Simulation summary

Crystal, Case, Functional, Remark, Result
β-Si3N4 (0001) surface without adsorbates, "Si atom (bonded to 3 H and N) of intact adsorbed SiH3(NiPr2), at a coverage of 0.67/nm²", PBEsol ΔSCF on r2SCAN+rVV10 geometries, "not checked against measurements; the surface is metastable, as it has a lower form; at best metastable, as a reacted form is lower", ΔBE(Si 2p3/2) vs. Si bonded to 3 H and N in SiH3(NiPr2)(g) 1.09 eV
clean NiSi(010) surface (indexed in Pnma with b as the shortest axis), "Si atom (bonded to 4 O) of intact adsorbed Si(OEt)4, at a coverage of 0.44/nm²", PBEsol ΔSCF on r2SCAN+rVV10 geometries, "not checked against measurements; the thin slab distorts; the surface is metastable, as it has a lower form", "core-level Si 2p3/2 binding-energy shift (relative to Si bonded to 4 O in gaseous Si(OEt)4, after adding the adsorbate-free surface's work function) 0.99 eV"
bare (-111) surface of monoclinic HfO2, "Si atom (bonded to 4 O, and to O of the surface) of intact adsorbed Si(OEt)4, at a coverage of 0.76/nm²", r2SCAN ΔSCF on r2SCAN+rVV10 geometries, not checked against measurements, core-level Si 2p3/2 binding-energy shift (relative to Si bonded to 4 O in gaseous Si(OEt)4) 0.77 eV; initial-state part of the Si 2p3/2 shift (relative to Si bonded to 4 O in gaseous Si(OEt)4) 2.13 eV; final-state (screening) part of the Si 2p3/2 shift (relative to Si bonded to 4 O in gaseous Si(OEt)4) -1.36 eV
bare (-111) surface of monoclinic ZrO2, "Si atom (in SiH3; bonded to 3 H, and to O of the surface) of reacted SiH3Cl (split into SiH3 (on O) and Cl (on Zr)), at a coverage of 0.75/nm²", HSE06 ΔSCF on r2SCAN+rVV10 geometries, not checked against measurements; other products may be lower, ΔBE(Si 2p3/2) vs. Si bonded to 3 H and Cl in SiH3Cl(g) -1.63 eV
bare β-Ga2O3(010), "Si atom (in SiH3; bonded to 3 H, and to O of the surface) of reacted SiH4 (split into SiH3 (on O) and H (on Ga)), coverage 0.73 per nm²", r2SCAN ΔSCF on r2SCAN+rVV10 geometries, "not checked against measurements; the surface is metastable, as it has a lower form; other products may be lower", "Si 2p3/2 chemical shift referenced to the silicon atom bonded to 4 H in the free SiH4 molecule 0.03 eV; initial-state part of BE(Si 2p3/2) − BE(2p3/2 of Si bonded to 4 H in SiH4 gas) 1.49 eV; Si 2p3/2 BE shift due to final-state effects, referenced to Si with 4 bonded H neighbors in SiH4 vapor -1.46 eV"
pristine Ta(110), "Si atom (in SiH2; bonded to 2 H, and to 3 Ta of the surface) of the adsorbed product of the step SiH2Cl* → SiH2* + Cl* (earlier: SiH2Cl2 dissociates at its bond to Cl), at a coverage of 0.81/nm²", PBEsol ΔSCF on r2SCAN+rVV10 geometries, not checked against measurements; the product may have lower forms, "Si 2p3/2 CLS (reference: Si bonded to 2 H and 2 Cl in SiH2Cl2 gas, adsorbate-free surface WF added) -4.83 eV"
OH-terminated bixbyite In2O3(111) with a bridging OH density of 3.4 nm⁻², "Si atom (in Cl5Si2; bonded to 3 Cl and Si) of the adsorbed product of the step O-H* + Si2Cl6 → O-Si(SiCl3)Cl2* + HCl (SiCl3 = trichlorosilyl), at a coverage of 0.56/nm²", r2SCAN ΔSCF on r2SCAN+rVV10 geometries, not checked against measurements; the product may have lower forms, "Si 2p3/2 core-level shift (CLS) from the line of Si with bonds to 3 Cl and to Si in gas-phase Si2Cl6 -2.31 eV; ΔBE_initial-state(Si 2p3/2) vs. Si bonded to 3 Cl and Si in Si2Cl6(g) -1.29 eV; relaxation contribution to the Si 2p3/2 chemical shift, referenced to silicon bonded to 3 Cl and one Si in the free Si2Cl6 molecule -1.02 eV"
pristine W(110), "Si atom (in C5H13O2Si; bonded to 2 O and C, and to W of the surface) of reacted Si(nPr)(OMe)3 (split into C5H13O2Si (on W) and CH3O (on W)), at a coverage of 0.67/nm²", r2SCAN ΔSCF on r2SCAN+rVV10 geometries, not checked against measurements; other products may be lower, "core-level Si 2p3/2 binding-energy shift (relative to Si bonded to 3 O and C in gaseous Si(nPr)(OMe)3, after adding the adsorbate-free surface's work function) -1.40 eV; initial-state part of the Si 2p3/2 shift (relative to Si bonded to 3 O and C in gaseous Si(nPr)(OMe)3, after adding the adsorbate-free surface's work function) 1.51 eV; final-state (screening) part of the Si 2p3/2 shift (relative to Si bonded to 3 O and C in gaseous Si(nPr)(OMe)3, after adding the adsorbate-free surface's work function) -2.91 eV"
bare Ru(0001), "Si atom (in Cl3Si; bonded to 3 Cl, and to Ru of the surface) of the adsorbed product of the step SiCl4 → SiCl3* + Cl*, coverage 0.99 per nm²", r2SCAN ΔSCF on r2SCAN+rVV10 geometries, not checked against measurements; the product may have lower forms, "work-function-corrected Si 2p3/2 binding energy shift vs. Si with 4 bonded Cl neighbours in SiCl4 vapour (Φ of the adsorbate-free surface added) -3.77 eV; silicon 2p3/2 chemical shift (initial-state part, relative to silicon bonded to 4 Cl in SiCl4 vapour, after adding the work function of the surface without adsorbates) -0.90 eV; final-state (FS) term of the Si 2p3/2 CLS (ref. Si bound to 4 Cl in SiCl4 gas, adsorbate-free surface WF added) -2.87 eV"
"Ge(100)-(2×1), with one H on each dimer atom", "Si atom (in Cl3Si; bonded to 3 Cl, and to Ge of the surface) of the adsorbed product of the step Ge-H* + SiCl4 → Ge-SiCl3* + HCl, coverage 0.78 per nm²", r2SCAN ΔSCF on r2SCAN+rVV10 geometries, not checked against measurements; the product may have lower forms, "Si 2p3/2 chemical shift referenced to the silicon atom bonded to 4 Cl in the free SiCl4 molecule -3.24 eV; initial-state part of BE(Si 2p3/2) − BE(2p3/2 of Si bonded to 4 Cl in SiCl4 gas) -1.06 eV; Si 2p3/2 BE shift due to final-state effects, referenced to Si with 4 bonded Cl neighbors in SiCl4 vapor -2.18 eV"
clean (10-10) surface of AlN, "Si atom (in C6H16NSi; bonded to 2 H and N, and to N of the surface) of reacted SiH3(NiPr2) (split into C6H16NSi (on Al and N) and H (on Al)), at a coverage of 1.08/nm²", HSE06 ΔSCF on r2SCAN+rVV10 geometries, not checked against measurements; other products may be lower, ΔBE(Si 2p3/2) vs. Si bonded to 3 H and N in SiH3(NiPr2)(g) 0.05 eV
clean (110) surface of InP, "Si atom (in Cl2HSi; bonded to H and 2 Cl, and to P of the surface) of reacted SiHCl3 (split into Cl2HSi (on P) and Cl (on In)), at a coverage of 0.68/nm²", HSE06 ΔSCF on r2SCAN+rVV10 geometries, not checked against measurements; other products may be lower, shift in silicon 2p3/2 binding energy from that of silicon bonded to H and 3 Cl in SiHCl3 vapour -2.26 eV
bare hexagonal La2O3(0001), "Si atom (in H2ISi; bonded to 2 H and I, and to O of the surface) of reacted SiH2I2 (split into H2ISi (on La and O) and I (on La)), coverage 0.83 per nm²", r2SCAN ΔSCF on r2SCAN+rVV10 geometries, "not checked against measurements; other products may be lower; a little less sure, as it converged slowly", Si 2p3/2 CLS (reference: Si bonded to 2 H and 2 I in SiH2I2 gas) -1.68 eV; final-state contribution to the Si 2p3/2 core-level shift relative to Si bonded to 2 H and 2 I in gas-phase SiH2I2 -0.76 eV
pristine Rh(111), "Si atom (in a molecule with no bond to the surface; bonded to 3 H and N) of intact adsorbed SiH3(NiPr2), at a coverage of 1.01/nm²", RPBE ΔSCF on r2SCAN+rVV10 geometries, "not checked against measurements; at best metastable, as a reacted form is lower; the hole is probably overscreened in this small cell; a charge-transfer final state, so the main line may lie higher", ΔBE(Si 2p3/2) vs. Si bonded to 3 H and N in SiH3(NiPr2)(g) (adsorbate-free surface work function added) -0.33 eV
pristine (001) facet of C54-type TiSi2, "Si atom (bonded to H, and to 2 Si and 2 Ti of the surface) of intact adsorbed SiH3, at a coverage of 0.64/nm²", RPBE ΔSCF on r2SCAN+rVV10 geometries, "not checked against measurements; the thin slab distorts; the surface is metastable, as it has a lower form", work-function-corrected Si 2p3/2 binding energy shift vs. Si with 4 bonded H neighbours in SiH4 vapour (Φ of the adsorbate-free surface added) -3.40 eV
bare Cu(111), "Si atom (bonded to 2 H and 2 N, and to 2 Cu of the surface) of intact adsorbed SiH2(NMe2)2, coverage 1.14 per nm²", r2SCAN ΔSCF on r2SCAN+rVV10 geometries, not checked against measurements, "core-level Si 2p3/2 binding-energy shift (relative to Si bonded to 2 H and 2 N in gaseous SiH2(NMe2)2, after adding the adsorbate-free surface's work function) -0.68 eV; initial-state part of the Si 2p3/2 shift (relative to Si bonded to 2 H and 2 N in gaseous SiH2(NMe2)2, after adding the adsorbate-free surface's work function) 2.23 eV; final-state (screening) part of the Si 2p3/2 shift (relative to Si bonded to 2 H and 2 N in gaseous SiH2(NMe2)2, after adding the adsorbate-free surface's work function) -2.91 eV"